* tetragonal FeCoPd₂ [I-4m2, tetragonal]: PBE Drude plasma energy (along c) 5.772 eV, resistivity times mean free path, ρλ (mean over directions) 8.476 10⁻¹⁶ Ω m², resistivity times mean free path, ρλ (in the basal plane) 9.009 10⁻¹⁶ Ω m², resistivity times mean free path, ρλ (along c) 7.578 10⁻¹⁶ Ω m²